We ran r2SCAN+SOC on electrons in Bi2In4S9 (P21/m) and found that its Seebeck coefficient at 600 K and a carrier concentration of 1e+18 cm⁻³ is -620 μV K⁻¹, its Seebeck coefficient at 600 K and a carrier concentration of 1e+19 cm⁻³ is -422 μV K⁻¹, its Seebeck coefficient at 600 K and a carrier concentration of 1e+20 cm⁻³ is -224 μV K⁻¹ and its Seebeck coefficient at 600 K and a carrier concentration of 1e+21 cm⁻³ is -42 μV K⁻¹. When holes in Sr3LaP3 (P213) is calculated with HSE06+SOC, the Seebeck coefficient at 600 K and a carrier concentration of 1e+18 cm⁻³ is 558 μV K⁻¹, the Seebeck coefficient at 600 K and a carrier concentration of 1e+19 cm⁻³ is 362 μV K⁻¹, the Seebeck coefficient at 600 K and a carrier concentration of 1e+20 cm⁻³ is 183 μV K⁻¹ and the Seebeck coefficient at 600 K and a carrier concentration of 1e+21 cm⁻³ is 47 μV K⁻¹. We ran hybrid DFT (HSE06) on p-type conduction in β-PrZnPO and found that its Seebeck coefficient at 600 K and a carrier concentration of 1e+18 cm⁻³ is 598 μV K⁻¹, its Seebeck coefficient at 600 K and a carrier concentration of 1e+19 cm⁻³ is 400 μV K⁻¹, its Seebeck coefficient at 600 K and a carrier concentration of 1e+20 cm⁻³ is 205 μV K⁻¹ and its Seebeck coefficient at 600 K and a carrier concentration of 1e+21 cm⁻³ is 43 μV K⁻¹. We ran HSE06+SOC on electron carriers in rhombohedral ordered In0.5Ga0.5O (R-3m, #166) and found that its Seebeck coefficient at 600 K and a carrier concentration of 1e+18 cm⁻³ is 93 μV K⁻¹, its Seebeck coefficient at 600 K and a carrier concentration of 1e+19 cm⁻³ is 68 μV K⁻¹, its Seebeck coefficient at 600 K and a carrier concentration of 1e+20 cm⁻³ is -131 μV K⁻¹ and its Seebeck coefficient at 600 K and a carrier concentration of 1e+21 cm⁻³ is -74 μV K⁻¹.